{"compound": "reaction Ni(CH2CHCH2)(Cp)* → Ni(CH2CHCH)(Cp)* + H* on Ni-terminated δ-Ni2Si(100) (axes b < a < c) precovered with 13.4 Si per nm²", "system": "A = 1.05 nm²", "method": "r2SCAN+rVV10//rev-vdW-DF2", "remark": "the same calculation in rev-vdW-DF2 missed its lab check on clean surfaces' barriers; the surface itself rearranges; it binds differently on the clean surface", "ΔΔE_TS (covered − clean, each vs. gas phase) [eV]": 2.04}
{"compound": "reaction Mo(CH2CHCH2)Cp(CO)2* + O* → Mo(cyclo[CCHCHCHCH])(CH2CHCH2)(CO)2* + OH* on Mo(110) precovered with 9.1 O per nm²", "system": "A = 1.75 nm²", "method": "r2SCAN+rVV10//rev-vdW-DF2", "remark": "the same calculation in rev-vdW-DF2 missed its lab check on clean surfaces' barriers; the clean surface's cell may differ in width", "ΔΔE_TS (covered − clean, each vs. gas phase) [eV]": 2.41}
{"compound": "BH3* → BH2* + H* on Rh(211) at an hfac precoverage of 1.7 nm⁻²", "system": "1.78 nm² cell, hfac: hexafluoroacetylacetonate", "method": "RPBE//rev-vdW-DF2", "remark": "the layer has a lower arrangement that the search missed; the search may have missed a lower arrangement of the layer; the clean surface's cell may differ in width", "ΔΔE_TS (covered − clean, each vs. gas phase) [eV]": 0.18}
{"compound": "dissociation of adsorbed SiH3CH3 into adsorbed CH3 and SiH3 on Si-terminated Mo3Si(110) with 8.9 preadsorbed Cl atoms per nm²", "system": "A = 1.35 nm²", "method": "r2SCAN+rVV10//rev-vdW-DF2", "remark": "the same calculation in rev-vdW-DF2 missed its lab check on clean surfaces' barriers; the layer rearranges into a higher form than its reference, and a lower one may exist; it binds differently on the clean surface", "ΔΔE_TS (covered − clean, each vs. gas phase) [eV]": 3.38}
{"compound": "dissociation of adsorbed Al(CH3)3 into adsorbed Al(CH3)2 and CH3 on Al-terminated RuAl(100) with 13.0 preadsorbed F atoms per nm²", "system": "A = 1.07 nm²", "method": "RPBE//rev-vdW-DF2", "remark": "the surface itself rearranges; the layer rearranges into a higher form than its reference, and a lower one may exist; an earlier saddle may be higher; it binds differently on the clean surface", "ΔΔE_TS (covered − clean, each vs. gas phase) [eV]": 0.01}
{"compound": "H loss from Si3H8* to give SiH3SiHSiH3* and H* on the Si-terminated (112) facet of tetragonal-phase WSi2 already carrying 12.9 O adatoms per nm²", "system": "A = 1.24 nm²", "method": "rev-vdW-DF2", "remark": "this method missed its lab check on clean surfaces' barriers; the surface itself rearranges; may include a further rebuilding of the surface; it binds differently on the clean surface", "ΔΔE_TS (covered − clean, each vs. gas phase) [eV]": 0.66}
{"compound": "the reaction SiHCl3* → SiCl3* + H* on Co/Si-terminated CoSi(100) precovered with 1.3 iPr-amd per nm²", "system": "1.56 nm² cell, iPr-amd: N,N'-diisopropylacetamidinate", "method": "RPBE//rev-vdW-DF2", "remark": "it binds differently on the clean surface; the clean surface's cell may differ in width; the clean surface's value is doubtful", "ΔΔE_TS (covered − clean, each vs. gas phase) [eV]": 1.55}
{"compound": "SiH2Cl2* dissociation to SiHCl2* and H* on the Ni/Si-terminated NiSi(111) surface at a preadsorbed Cl coverage of 6.9 nm⁻²", "system": "A = 1.16 nm²", "method": "rev-vdW-DF2", "remark": "this method missed its lab check on clean surfaces' barriers; it binds differently on the clean surface", "ΔΔE_TS (covered − clean, each vs. gas phase) [eV]": 0.56}
{"compound": "reaction Ir(MeCp)(cod)* → Ir(MeCp)* + cod* on Ir(211) precovered with 7.7 NH per nm²", "system": "1.82 nm² cell, cod: 1,5-cyclooctadiene", "method": "r2SCAN+rVV10//rev-vdW-DF2", "remark": "the same calculation in rev-vdW-DF2 missed its lab check on clean surfaces' barriers; DFT didn't follow the whole path; it binds differently on the clean surface; the clean surface's value is doubtful", "ΔΔE_TS (covered − clean, each vs. gas phase) [eV]": 4.61}
{"compound": "CH3CH2OH* → CH3CH2O* + H* on Ru(0001) already carrying 5.9 × 10¹⁴ CH3/cm²", "system": "A = 1.02 nm²", "method": "optB88-vdW//rev-vdW-DF2", "remark": "the same calculation in rev-vdW-DF2 missed its lab check on clean surfaces' barriers; it binds differently on the clean surface", "ΔΔE_TS (covered − clean, each vs. gas phase) [eV]": 0.07}
{"compound": "the reaction SiH2I2* → SiHI2* + H* on Si-terminated TaSi2(10-12) precovered with 7.9 CH3 per nm²", "system": "1.53 nm² cell", "method": "RPBE//rev-vdW-DF2", "remark": "the layer has a lower arrangement that the search missed; the surface itself rearranges; the saddle is mainly another motion than the bond's breaking; it binds differently on the clean surface; the clean surface's value is doubtful", "ΔΔE_TS (covered − clean, each vs. gas phase) [eV]": 1.81}
{"compound": "the reaction SiHCl3* → SiHCl2* + Cl* on Si-terminated tetragonal MoSi2(112) precovered with 4.0 PF3 per nm²", "system": "1.24 nm² cell", "method": "rev-vdW-DF2", "remark": "this method missed its lab check on clean surfaces' barriers; the layer has a lower arrangement that the search missed; the search may have missed a lower arrangement of the layer; only an estimate, as no saddle converged; it binds differently on the clean surface", "ΔΔE_TS (covered − clean, each vs. gas phase) [eV]": 0.07}
{"compound": "N(CH3)2(ads) → CH3NCH2(ads) + H(ads) on NbSi2(10-12) (Si termination, C precoverage 5.9 nm⁻²)", "system": "A = 1.53 nm²", "method": "optB88-vdW//rev-vdW-DF2", "remark": "the same calculation in rev-vdW-DF2 missed its lab check on clean surfaces' barriers; the layer has a lower arrangement that the search missed; the surface itself rearranges; counts from the reactant's rearranged layer; the top may be too high, as its layer is in a higher form than the reactant's; the search may have missed a lower arrangement of the layer; the layer is metastable; a lower path, on which other bonds change too, may exist; the barrier may be too low, as DFT didn't follow the whole path", "ΔΔE_TS (covered − clean, each vs. gas phase) [eV]": 0.52}
{"compound": "reaction Sc(MeCp)3* → Sc(cyclo[C(CH2)CHCHCHCH])(MeCp)2* + H* on Al/Sc-terminated Al3Sc(111) precovered with 6.9 H per nm²", "system": "A = 2.03 nm²", "method": "RPBE//rev-vdW-DF2", "remark": "the barrier may be too high, as the path starts above the reactants' lowest state; the search may have missed a lower arrangement of the layer", "ΔΔE_TS (covered − clean, each vs. gas phase) [eV]": 0.54}
{"compound": "the reaction SiH4* + Cl* → SiH3* + HCl* on Si-terminated CoSi2(111) precovered with 9.9 Cl per nm²", "system": "1.12 nm² cell", "method": "r2SCAN+rVV10//rev-vdW-DF2", "remark": "the same calculation in rev-vdW-DF2 missed its lab check on clean surfaces' barriers; the layer has a lower arrangement that the search missed; the barrier may be too high, as the path starts above the reactants' lowest state; the surface itself rearranges; the layer rearranges into a higher form than its reference, and a lower one may exist; may include a further rebuilding of the surface; the clean surface's value is doubtful", "ΔΔE_TS (covered − clean, each vs. gas phase) [eV]": 3.87}
{"compound": "SiH2I2* → SiHI2* + H* on a RuSi(110) slab (CsCl type, Ru/Si-terminated) with a preadsorbed Si coverage of 14.4 nm⁻²", "system": "A = 0.97 nm²", "method": "RPBE//rev-vdW-DF2", "remark": "the surface itself rearranges; it binds differently on the clean surface; the clean surface's value is doubtful", "ΔΔE_TS (covered − clean, each vs. gas phase) [eV]": 1.39}
{"compound": "reaction Cu(dmap)2* → Cu(dmap)* + dmap* on Al-terminated θ-CuAl2(001) precovered with 3.8 CH3 per nm²", "system": "1.83 nm² cell, dmap: 1-dimethylamino-2-propoxide", "method": "rev-vdW-DF2", "remark": "this method missed its lab check on clean surfaces' barriers; the saddle has no imaginary mode on a rigid slab; the surface itself rearranges; the layer rearranges into a higher form than its reference, and a lower one may exist; the search may have missed a lower arrangement of the layer; the clean surface was searched harder than the layer; the clean surface's value is doubtful", "ΔΔE_TS (covered − clean, each vs. gas phase) [eV]": 0.12}